DFT results

Q: What does Stillinger-Weber (force field) give for the (10-10) face of Cd3S2Se [P6_3mc] (10.9 Å film)?
A: The γ_surf is 0.74 J/m^2.

Q: What does HISS give for the (100) surface of LuB2C [Pbam] (13.3 Å film) (remark: doubtful: it includes the strain energy of another functional's geometry)?
A: The γ_surf is 2.93 J/m^2.

Task: estimate the optPBE-vdW result for the (001) face of InAuTe2 [I-42m] (20.7 Å film) (remark: doubtful: it includes the strain energy of another functional's geometry).
Answer: γ_surf 0.16 J/m^2

Q: What does HSE06 give for the (110) face of InZnNiPd [F-43m] (4.3 Å film) (remark: doubtful: it includes the strain energy of another functional's geometry)?
A: The γ_surf is 1.07 J/m^2.

Q: What does PBEsol give for the (10-10) face of Al3Au2RhHf3 [P-62m] (5.8 Å film)?
A: The γ_surf is 2.17 J/m^2.

Task: estimate the SevenNet-0 (machine-learned potential) result for the (111) face of Ni3Rh [Pm-3m] (6.2 Å film).
Answer: γ_surf 1.66 J/m^2

Q: What does r²SCAN+rVV10 give for the (110) face of Al5Co4Rh [P4/mmm] (8.1 Å film) (remark: doubtful: it includes the strain energy of another functional's geometry)?
A: The γ_surf is 2.57 J/m^2.

Q: What does PBEsol give for the (010) face of CuGe2P3 [Cc] (5.7 Å film)?
A: The γ_surf is 0.94 J/m^2.

Task: estimate the PET-OMat-S (machine-learned potential) result for the (100) surface of GeSiC [I-4m2] (6.6 Å film).
Answer: γ_surf 1.28 J/m^2

Task: estimate the r²SCAN+D3(BJ)-ATM result for the (110) face of CuAg9 [C2/m] (11.2 Å film) (remark: doubtful: it includes the strain energy of another functional's geometry).
Answer: γ_surf 1.33 J/m^2

Q: What does PBEsol give for the (110) face of CrNb3 [Fm-3m] (11.2 Å film)?
A: The γ_surf is 2.47 J/m^2.

Q: What does MACE-MPA-0 (machine-learned potential) give for the (100) surface of VMoRu [P4/nmm] (12.1 Å film)?
A: The γ_surf is 2.82 J/m^2.

Q: What does PBEsol give for the (010) face of Al3Cu7Ag2 [Imm2] (5.5 Å film)?
A: The γ_surf is 1.89 J/m^2.

Q: What does LDA give for the (10-10) face of Al2MoTi3 [P-3m1] (15.4 Å film) (remark: doubtful: it includes the strain energy of another functional's geometry)?
A: The γ_surf is 2.52 J/m^2.

Q: What does SG4 give for the (100) face of Al2ZnSc2 [P4/mbm] (6.5 Å film) (remark: doubtful: it includes the strain energy of another functional's geometry)?
A: The γ_surf is 1.64 J/m^2.

Task: estimate the MACE-MPA-0 (machine-learned potential) result for the (110) surface of UCo [I213] (13.2 Å film).
Answer: γ_surf 2.15 J/m^2

Task: estimate the r2SCAN result for the (110) face of TaHfC2 [P4/nmm] (9.0 Å film).
Answer: γ_surf 1.63 J/m^2

Task: estimate the PET-OMat-S (machine-learned potential) result for the (100) face of CuMgCa [P4/nmm] (4.2 Å film).
Answer: γ_surf 0.63 J/m^2

Q: What does PBEsol give for the (11-20) face of Cu2MgCaP2 [P-3m1] (5.9 Å film)?
A: The γ_surf is 1.20 J/m^2.

Q: What does HSEsol give for the (10-10) face of RhTiP [P-62m] (21.5 Å film) (remark: doubtful: it includes the strain energy of another functional's geometry)?
A: The γ_surf is 2.73 J/m^2.

Task: estimate the r²SCAN+SOC result for the (110) surface of Ca5RhPd4 [P4/mmm] (5.0 Å film) (remark: doubtful: it includes the strain energy of another functional's geometry).
Answer: γ_surf 0.82 J/m^2

Q: What does AM05 give for the (001) face of ruthenium diselenide [Pa-3] (9.0 Å film) (remark: doubtful: it includes the strain energy of another functional's geometry)?
A: The γ_surf is 1.13 J/m^2.

Q: What does HSE06 give for the (010) face of V2Se3 [P2_1/m] (9.8 Å film) (remark: doubtful: it includes the strain energy of another functional's geometry)?
A: The γ_surf is 0.62 J/m^2.

Task: estimate the PET-OMat-S (machine-learned potential) result for the (001) face of Al2Cu3Au [I4_1/amd] (23.0 Å film).
Answer: γ_surf 1.52 J/m^2

Task: estimate the EAM (force field) result for the (001) face of Mo8Ta3 [C2/m] (11.9 Å film).
Answer: γ_surf 2.78 J/m^2

Task: estimate the LDA result for the (001) face of Rh4Ru [I4/m] (3.8 Å film) (remark: doubtful: it includes the strain energy of another functional's geometry).
Answer: γ_surf 3.15 J/m^2

Q: What does LDA give for the (10-10) face of VLaN2 [P3_121] (16.0 Å film) (remark: doubtful: it includes the strain energy of another functional's geometry)?
A: The γ_surf is 1.83 J/m^2.

Task: estimate the MS-B86bl result for the (100) face of InPd2Y2 [P4/mbm] (15.3 Å film) (remark: doubtful: it includes the strain energy of another functional's geometry).
Answer: γ_surf 1.34 J/m^2

Q: What does r2SCAN give for the (010) face of PtBa2As2 [C2/m] (4.3 Å film)?
A: The γ_surf is 0.65 J/m^2.

Q: What does rev-vdW-DF2 give for the (001) face of Ir4YGe6 [I-42m] (8.9 Å film) (remark: doubtful: it includes the strain energy of another functional's geometry)?
A: The γ_surf is 1.30 J/m^2.

Task: estimate the HSE06 result for the (110) face of CuIr8 [I4/mmm] (22.9 Å film) (remark: doubtful: it includes the strain energy of another functional's geometry).
Answer: γ_surf 3.22 J/m^2

Q: What does r2SCAN give for the (11-20) face of GaPd2Ba [R-3m] (6.6 Å film)?
A: The γ_surf is 0.86 J/m^2.